Compound	Symmetry	Case	Theory	Minimum MLIP antisite pair formation energy (cells relaxed with the MLIP, not with DFT) [eV]	Machine-learned potential energy difference, lowest competing ordering minus the given structure, in cells relaxed by that potential and not by DFT (smallest cells, or any size if clearly below that structure) [meV per atom]
Hf3 Os2 Ru1	P-3m1, no. 164	pair: Os Ru	a learned potential	0.01	1
Ga2 In1 Ni3	P6/mmm, no. 191	pair: Ga In	a learned potential	0.25	39
CoNiSi4	R-3m	pair: Co Ni	a learned potential	-0.05	-5
Al1 Ge1 Tc1	P4/nmm, no. 129	pair: Al Ge	a learned potential	0.00	-31
ordered Ga0.5Al0.5Sb	P-4m2, no. 115	pair: Al Ga	a learned potential	-0.01	-3
O6 Sn1 Sr1 Ti2	I4mm, no. 107	pair: Sn Sr	a learned potential	-0.07	-12
Au5 Cs2 In8	P3m1, no. 156	pair: Au In	a learned potential	0.70	61
Be4 Te5 Zn1	R3m, no. 160	pair: Be Zn	a learned potential	-0.21	-13
Se10 Sn4 Y9	Cmmm, no. 65	pair: Se Sn	a learned potential	1.69	73
N3 Sc1 Zr2	P-3m1, no. 164	pair: Sc Zr	a learned potential	-0.25	-15
ordered K0.5Na0.5Au2	F-43m, no. 216	pair: K Na	a learned potential	-0.15	-10
Ir4Si3As	Cmc21	pair: As Si	a learned potential	0.07	1
Co2 Fe3	I4/mmm, no. 139	-	a learned potential	0.18	-4
Y5Ni4AuSnSb4	I-4	pair: Sb Sn	a learned potential	-0.07	-10